{"formula": "β-gallium(III) oxide", "case": "point defect Te_O, on O bonded to 3 Ga at 1.91 Å on average, magnetization 0 μB per cell at charge +2 and 1 μB per cell at charge +1", "xc": "DFT (r2SCAN)", "remark": "a lower electronic state was found; one charge is never the lowest (negative U); the host also self-traps holes; such barriers missed their lab check, and real ones can be far lower", "classical capture barrier from the configuration-coordinate curves (hole capture at charge +1) [eV]": 0.00}
{"formula": "defect complex of N_O and H near the interface of amorphous HfO2 on amorphous In3GaZn2O8", "case": "6.4 Å into the a-In3GaZn2O8 from interface 1", "xc": "TASK", "remark": "one site in one model; the glass itself may hold the carrier; the passivant doesn't stay bonded at the defect; includes a wider rearrangement of the stack; the same calculation in HSE06 missed its lab check", "transition level above valence band of amorphous In3GaZn2O8 (+4/+3) [eV]": 0.76, "transition level above valence band of amorphous In3GaZn2O8 (+3/0) [eV]": 0.52}